Computed values

| Crystal | System | Method | Remark | Result |
|---|---|---|---|---|
| an O vacancy near the interface of amorphous HfO2 on amorphous SiO2 | 1.2 Å into the amorphous HfO2 from interface 1 | HISS | one site in one model; a metastable level in HSE06; a nearby site is lower; a lower state of another sort isn't counted; a lower structure may be missing; the same calculation in HSE06 missed its lab check | thermodynamic transition level ε(+2/+1) relative to the valence band maximum of amorphous HfO2 4.49 eV |
| interstitial H near the interface of amorphous HfO2 on amorphous Al2O3 | 1.4 Å into the amorphous Al2O3 from interface 2, bonded to 1 O at charge +1, bonded to 2 Hf at charge -1 | r2SCAN | one site in one model; not converged with the cell's size; its depth differs with its charge; the same calculation in HSE06 missed its lab check | thermodynamic transition level ε(+1/-1) relative to the valence band maximum of amorphous HfO2 2.46 eV |